Si→P substitution at the PtSi(001)/Si(001) junction interface, 0.84·10¹⁴ at./cm²; HSE06 (remark: an idealized interface; the same calculation in r2SCAN failed its lab check); change in electron barrier height upon doping -0.25 eV
Bi substituting for Si at the C54-TiSi2(311)/Si(111) interface, 1.3·10¹⁴ at./cm²; HSE06 (remark: an idealized interface; the same calculation in r2SCAN failed its lab check); change in electron barrier height upon doping -0.12 eV
Si→Al substitution at the TiN(111)/Si(111) junction interface, 0.65·10¹⁴ at./cm²; r²SCAN (remark: an idealized interface; this method failed its lab check); change in electron barrier height upon doping 0.03 eV
interstitial O at the Er3Si5(11-21)/Si(001) interface, 1.69·10¹⁴ at./cm²; HSE06 (remark: a coarse k-mesh; an idealized interface; the same calculation in r2SCAN failed its lab check); change in electron barrier height upon doping -0.31 eV
As in place of Si at the interface of PdSi(001) on Si(111), 1.3×10¹⁴ per cm²; r²SCAN (remark: an idealized interface; this method failed its lab check); change in electron barrier height upon doping 0.04 eV
substitutional P on the Si site at the ZrSi2(010)/Si(001) interface, 0.42·10¹⁴ at./cm²; r²SCAN (remark: an idealized interface; this method failed its lab check); change in electron barrier height upon doping -0.01 eV
As substituting for Si at the TiC(111)/4H-SiC(0001) interface, 0.76·10¹⁴ at./cm²; r²SCAN (remark: an idealized interface; this method failed its lab check on Si and Ge); change in electron barrier height upon doping -0.02 eV
Ge_Si at the B-type CoSi2/Si(111) interface, 0.65·10¹⁴ at./cm²; r²SCAN (remark: an idealized interface; this method failed its lab check); change in electron barrier height upon doping -0.01 eV
substitutional S on the Si site at the NiSi(100)/Si(111) interface, 1.3·10¹⁴ at./cm²; r²SCAN (remark: an idealized interface; this method failed its lab check); change in electron barrier height upon doping -0.02 eV
H as an interstitial at the interface of ScSi(010) on Si(001), 1.69×10¹⁴ per cm²; HSE06 (remark: the Fermi level reaches a band edge; an idealized interface; the same calculation in r2SCAN failed its lab check); change in electron barrier height upon doping 0.00 eV
B in place of Si at the interface of TiN(111) on 4H-SiC(0001), 0.76×10¹⁴ per cm²; r²SCAN (remark: the Fermi level reaches a band edge; an idealized interface; this method failed its lab check on Si and Ge); change in electron barrier height upon doping 0.27 eV
substitutional S on the Ge site at the NiGe(212)/Ge(001) interface, 0.78·10¹⁴ at./cm²; r²SCAN (remark: a nearly equal site gives another shift; the Fermi level reaches a band edge; an idealized interface; this method failed its lab check); change in electron barrier height upon doping -0.10 eV